Simulation summary

An O atom (bonded to 2 In and 1 Zn; 3.97 Å from the defect) at interstitial H (charge +1; as a hydroxyl; nearest metals Ga at 2.3 Å, Zn at 2.4 Å, Ga at 2.7 Å, Zn at 2.9 Å and Ga at 3.6 Å) in amorphous indium gallium zinc oxide with an atomic ratio of In:Ga:Zn = 1:1:2 was studied in r2SCAN (remark: not checked against measurements; a learned potential made the glass; without the cell's charged background, about 0.2 eV higher per unit of positive charge; with the core hole its sign may differ), where its initial-state O 1s binding-energy shift (relative to its element's mean in the defect-free film) equals -0.78 eV and its initial-state O 1s binding-energy shift (relative to the same atom without the defect) equals -0.29 eV.
Within r2SCAN, an O atom (bonded to 2 In and 2 Zn; 3.57 Å from the defect) at an O vacancy holding one H (charge +1; as H on metal; the missing O was bonded to 3 In and 1 Zn; nearest metals Zn at 1.8 Å, In at 2.1 Å, In at 2.4 Å, In at 2.5 Å and Ga at 3.6 Å) in InGaZnO4 with an amorphous structure (remark: not checked against measurements; a learned potential made the glass; without the cell's charged background, about 0.2 eV higher per unit of positive charge; with the core hole its sign may differ) is found to have an initial-state O 1s binding-energy shift (relative to its element's mean in the defect-free film) of 0.68 eV and an initial-state O 1s binding-energy shift (relative to the same atom without the defect) of 0.09 eV.
An O atom (bonded to 2 In and 1 Zn; to 2 In and 2 Zn without the defect; 3.44 Å from the defect) at interstitial H (charge -1; as a hydroxyl; nearest metals Zn at 2.2 Å, Zn at 2.4 Å, Zn at 2.4 Å, In at 2.6 Å and Zn at 2.7 Å) in indium zinc oxide (amorphous, 1 In per 3 Zn) was studied in r2SCAN (remark: not checked against measurements; a learned potential made the glass; it may ionize in a larger cell; metals trap two of the electrons, and in HSE06 such forms are almost never as stable as charge +1; includes a lasting rearrangement of the glass; without the cell's charged background, about 0.2 eV higher per unit of positive charge; with the core hole its sign may differ), where its initial-state O 1s binding-energy shift (relative to its element's mean in the defect-free film) equals -0.43 eV and its initial-state O 1s binding-energy shift (relative to the same atom without the defect) equals -0.60 eV.
An O atom (bonded to 1 Ga and 3 Zn; 3.82 Å from the defect) at an O vacancy holding two H (charge +2; as one H on metal and a hydroxyl; the missing O was bonded to 1 In, 1 Ga and 1 Zn; nearest metals Ga at 1.8 Å, Zn at 2.1 Å, In at 2.1 Å, Ga at 3.0 Å and Zn at 3.6 Å) in amorphous indium gallium zinc oxide with an atomic ratio of In:Ga:Zn = 2:1:1 was studied in r2SCAN (remark: not checked against measurements; a learned potential made the glass; includes a lasting rearrangement of the glass; without the cell's charged background, about 0.2 eV higher per unit of positive charge; with the core hole its sign may differ), where its initial-state O 1s binding-energy shift (relative to its element's mean in the defect-free film) equals 0.55 eV and its initial-state O 1s binding-energy shift (relative to the same atom without the defect) equals 0.06 eV.